Simulation summary

At the r2SCAN with HSE06 band edges level, interstitial O in monazite-type BiPO4 (space group P21/c) shows a (2+/1+) thermodynamic transition level above the valence band edge of 1.07 eV, a (2+/1+) thermodynamic transition level below the conduction band edge of 4.25 eV, a (1+/0) thermodynamic transition level above the valence band edge of 1.08 eV and a (1+/0) thermodynamic transition level below the conduction band edge of 4.24 eV. At the HSE level, a P-on-Si substitution in Cu2BeSiTe4 (space group I-42m) shows a (1+/0) thermodynamic transition level above the valence band edge of 0.09 eV, a (1+/0) thermodynamic transition level below the conduction band edge of 0.72 eV, a (0/1-) thermodynamic transition level above the valence band edge of 0.47 eV and a (0/1-) thermodynamic transition level below the conduction band edge of 0.35 eV. At the r2SCAN with HSE06 band edges level, a W-on-Sb substitution in BiSb3O9 (space group P2_1/m) (on the 2a site, fractional coordinates 0, 0, 0) (remark: further charges may be stable) shows a (1+/0) thermodynamic transition level above the valence band edge of 3.12 eV and a (1+/0) thermodynamic transition level below the conduction band edge of 0.56 eV. According to DD-RSH-CAM, a Se vacancy defect in BiAsSe3 (space group P2_1/m) (on the 2e position, fractional coordinates 0.58, 0.25, 0.37) (remark: further charges may be stable; By its imaginary polar vibration the perfect crystal would distort at 0 K, and these numbers are for the undistorted form) has a (2+/0) thermodynamic transition level above the valence band edge of 0.51 eV and a (2+/0) thermodynamic transition level below the conduction band edge of 0.14 eV. According to HSE, an As-on-Ge substitution in chalcopyrite MgGeSb2 has a (1+/0) thermodynamic transition level above the valence band edge of 0.63 eV and a (1+/0) thermodynamic transition level below the conduction band edge of 0.37 eV. According to HSE, a F-on-Te substitution in chalcopyrite copper indium telluride has a (1+/1-) thermodynamic transition level above the valence band edge of 0.72 eV and a (1+/1-) thermodynamic transition level below the conduction band edge of 0.31 eV. According to r2SCAN with HSE06 band edges, the Mg self-interstitial in MgBe2S3 (space group Cc) (remark: further charges may be stable) has a (2+/1+) thermodynamic transition level above the valence band edge of 3.13 eV, a (2+/1+) thermodynamic transition level below the conduction band edge of 0.98 eV, a (1+/0) thermodynamic transition level above the valence band edge of 3.14 eV and a (1+/0) thermodynamic transition level below the conduction band edge of 0.97 eV. At the r²SCAN level, Ca on La's site next to N on O's site in rhombohedral LaAlO3 (space group R-3c) shows a (4+/3+) thermodynamic transition level above the valence band edge of -0.20 eV, a (3+/2+) thermodynamic transition level above the valence band edge of 0.58 eV and a (1-/2-) thermodynamic transition level above the valence band edge of 1.50 eV. At the HSE level, a Ba-on-Si substitution in zinc-blende silicon carbide shows a (2+/1+) thermodynamic transition level above the valence band edge of 0.79 eV, a (2+/1+) thermodynamic transition level below the conduction band edge of 1.44 eV, a (1+/0) thermodynamic transition level above the valence band edge of 1.31 eV, a (1+/0) thermodynamic transition level below the conduction band edge of 0.92 eV, a (0/1-) thermodynamic transition level above the valence band edge of 1.76 eV and a (0/1-) thermodynamic transition level below the conduction band edge of 0.47 eV. At the r2SCAN+rVV10 with HSE06 band edges level, a Nb-on-Zr substitution in ZrOTe (space group P4/nmm) shows a (1+/0) thermodynamic transition level above the valence band edge of 0.18 eV and a (1+/0) thermodynamic transition level below the conduction band edge of 1.11 eV. At the r²SCAN level, a Co-on-Nb substitution in Nb0.2857O0.7143 glass (site average) (remark: the same calculation in HSE06 failed its lab check; a learned potential made the glass) shows a (2-/3-) thermodynamic transition level above the valence band edge of 1.98 eV and a (3-/4-) thermodynamic transition level above the valence band edge of 3.29 eV. According to r2SCAN with HSE06 band edges, a vanadium-on-Mg substitution in MgZn2(AsO4)2 (space group P2_1/c) (remark: further charges may be stable) has a (0/2-) thermodynamic transition level above the valence band edge of 4.58 eV and a (0/2-) thermodynamic transition level below the conduction band edge of 0.31 eV. According to HSE, a C-on-Bi substitution in Hf3Ni4Bi4 (space group I-42m) (on the 4e position, fractional coordinates 0, 0, 0.27) has a (1+/0) thermodynamic transition level above the valence band edge of 0.16 eV and a (1+/0) thermodynamic transition level below the conduction band edge of 0.40 eV. According to r²SCAN, a C interstitial in In0.4O0.6 glass (site average) (remark: the same calculation in HSE06 failed its lab check; a learned potential made the glass; only 1 of 5 sites gave a value) has a (1-/2-) thermodynamic transition level above the valence band edge of 2.21 eV. At the r2SCAN with HSE06 band edges level, vanadium on the Zn site in AgZnVO4 (space group I-4) (remark: further charges may be stable) shows a (3+/2+) thermodynamic transition level above the valence band edge of 0.82 eV and a (1+/0) thermodynamic transition level below the conduction band edge of 0.78 eV. According to r2SCAN with HSE06 band edges, a Fe-on-Al substitution in Ca3AlN3 (space group P2_1/c) (remark: further charges may be stable) has a (3+/2+) thermodynamic transition level above the valence band edge of 0.56 eV. According to HSE, Li on Hg's site in Cu2HgIn2S5 (space group Cm) has a (0/1-) thermodynamic transition level above the valence band edge of 0.03 eV and a (0/1-) thermodynamic transition level below the conduction band edge of 0.72 eV. According to HSE, a Sn vacancy defect in MgGa2SnAs4 (space group I-42m) has a (0/1-) thermodynamic transition level above the valence band edge of 1.04 eV and a (0/1-) thermodynamic transition level below the conduction band edge of 0.13 eV. At the DD-RSH-CAM level, a H interstitial in BiGeTe3 (space group P-31m) shows a (1+/1-) thermodynamic transition level above the valence band edge of 0.33 eV and a (1+/1-) thermodynamic transition level below the conduction band edge of 0.39 eV. According to HSE, Ge vacancy in ternary skutterudite Ge3Ir2S3 (space group R-3) (site 18f at 0.02 0.18 0.34) has a (0/1-) thermodynamic transition level above the valence band edge of 0.24 eV, a (0/1-) thermodynamic transition level below the conduction band edge of 1.35 eV, a (1-/2-) thermodynamic transition level above the valence band edge of 0.59 eV, a (1-/2-) thermodynamic transition level below the conduction band edge of 1.00 eV, a (2-/3-) thermodynamic transition level above the valence band edge of 1.38 eV and a (2-/3-) thermodynamic transition level below the conduction band edge of 0.21 eV. According to HSE, a H interstitial in antimony tritelluride (Sb2Te3) (space group C2/m) (remark: further charges may be stable) has a (1+/1-) thermodynamic transition level above the valence band edge of 0.44 eV and a (1+/1-) thermodynamic transition level below the conduction band edge of 0.07 eV. At the r2SCAN with HSE06 band edges level, a W-on-Ta substitution in barium cadmium tantalate (Ba3CdTa2O9) (space group P-3m1) (remark: further charges may be stable) shows a (1+/0) thermodynamic transition level above the valence band edge of 4.02 eV, a (1+/0) thermodynamic transition level below the conduction band edge of 1.07 eV, a (0/1-) thermodynamic transition level above the valence band edge of 4.36 eV, a (0/1-) thermodynamic transition level below the conduction band edge of 0.74 eV, a (1-/2-) thermodynamic transition level above the valence band edge of 4.60 eV and a (1-/2-) thermodynamic transition level below the conduction band edge of 0.50 eV. According to HSE, a F-on-Te substitution in HgGa4Sb4Te (space group R3m) has a (1+/1-) thermodynamic transition level above the valence band edge of 0.45 eV and a (1+/1-) thermodynamic transition level below the conduction band edge of 0.12 eV. At the DD-RSH-CAM level, a Cr-on-Cu substitution in Cu2InAlS4 (space group I-42m) shows a (1+/0) thermodynamic transition level above the valence band edge of 1.78 eV and a (1+/0) thermodynamic transition level below the conduction band edge of 0.63 eV. According to HSE, a Mn-on-Sn substitution in stannite Cu2HgSnS4 has a (1-/2-) thermodynamic transition level above the valence band edge of 0.50 eV and a (1-/2-) thermodynamic transition level below the conduction band edge of 0.19 eV. At the HSE level, interstitial Cu in MgO (space group Fm-3m) (remark: further charges may be stable) shows a (2+/1+) thermodynamic transition level above the valence band edge of 1.00 eV and a (2+/1+) thermodynamic transition level below the conduction band edge of 5.54 eV. At the HSE level, a N-on-Sb substitution in orthorhombic zinc monoantimonide shows a (0/2-) thermodynamic transition level above the valence band edge of 0.29 eV and a (0/2-) thermodynamic transition level below the conduction band edge of 0.33 eV. At the DD-RSH-CAM level, a H interstitial in potassium metatitanate (K2TiO3) (space group Cmcm) shows a (1+/1-) thermodynamic transition level above the valence band edge of 5.29 eV and a (1+/1-) thermodynamic transition level below the conduction band edge of 2.16 eV. According to r2SCAN with HSE06 band edges, the N self-interstitial in magnesium germanium nitride (MgGeN2) (space group I-42d) (remark: further charges may be stable) has a (3+/2+) thermodynamic transition level above the valence band edge of 0.06 eV and a (3+/2+) thermodynamic transition level below the conduction band edge of 3.90 eV. According to HSE, O vacancy in Se2O5 (space group P21/c) (site 4e at 0.21 0.61 0.88) (remark: From another starting structure this defect rearranged the whole cell, so a lower form exists, its energies are upper limits, and its levels may be wrong) has a (2+/0) thermodynamic transition level above the valence band edge of 0.94 eV and a (2+/0) thermodynamic transition level below the conduction band edge of 3.73 eV. At the r2SCAN with HSE06 band edges level, La on Ba's site in tetragonal BaTiO3 (space group P4mm) (remark: further charges may be stable; By its imaginary polar vibration the perfect crystal would distort at 0 K, and these numbers are for the undistorted form) shows a (1+/0) thermodynamic transition level above the valence band edge of 3.31 eV. At the DD-RSH-CAM level, an As-on-S substitution in marcasite iron disulphide shows a (0/1-) thermodynamic transition level above the valence band edge of 1.47 eV and a (0/1-) thermodynamic transition level below the conduction band edge of 0.71 eV.